Computed values

* W2Al5 (P4/mbm), (100) surface, 4.6 Å film: vdW-DF-cx DOS within ~0.2 eV of EF 0.677 states/eV per atom
* TaVSi2As2 (P4mm, no. 99), W-on-vanadium substitution (W_V), 1 in 4: SCAN+rVV10 DOS within ~0.4 eV of EF 0.241 states/eV per atom
* ordered CdS0.6Te0.4 (Imm2, no. 44): HSE06 average volume per atom 29.0 Å³ per atom
* VRh3 (P63/mmc, no. 194): vdW-DF-cx (remark: doubtful: it includes the strain energy of another functional's geometry) formation enthalpy -0.40 eV/atom
* Ba3Mg2As4 (C2/m): Hartree-Fock calculated VBM–CBM gap 5.38 eV
* HfFePtAl (F-43m), neutral Hf-on-Al antisite, 32-atom cell, from the pure elements: rVV10 formation enthalpy 0.64 eV
* Pb4Sn2S3Se3 (Pmm2), neutral Pb vacancy (site 2 of 4), 24-atom cell, from the pure elements: PBEsol formation enthalpy 1.44 eV
* La6GaSb2 (P-62m), (10-10) surface, 7.4 Å film: PBEsol calculated VBM–CBM gap 0.00 eV
* HfPdSb (P-62m, no. 189): PBEsol+DMFT largest long-lived d-shell local moment in the paramagnetic state 0.022 μB, largest instantaneous d-shell magnetic moment 0.706 μB, m*/m_band 1.006
* lanthanum yttrium oxide (LaYO3) (P-6m2, no. 187), Sr-on-La substitution (Sr_La), 1 in 6: PBEsol substitution energy 3.14 eV
* In3Ga2PAs4 (Cm, no. 8): PBEsol θD from the mean sound velocity 280.0 K
* Ca8Pt5Au (I-4, no. 82), Sr-on-Ca substitution (Sr_Ca) (3-fold site), 1 in 16: r²SCAN cell parameter a 8.815 Å, unit-cell parameter c 8.794 Å, average distance from the impurity site to the 3 nearest atoms 2.980 Å, change in average atomic volume 1.170 %